Simulation summary

We ran r²SCAN+rVV10 on a wurtzite-phase Al0.75Y0.25N(0001) layer between two nickel (111) contacts held at the same potential (8 cation planes thick, ordered alloy with zigzag chains of the rarer cation, fcc Ni strained to fit the film, abrupt single-domain model) (remark: not checked against measurements) and found that its lower principal epitaxial strain of the electrode on the film (tensile positive) is -0.8 % and its first principal strain ε_1 of the electrode lattice-matched to the film (tension positive) is 3.1 %.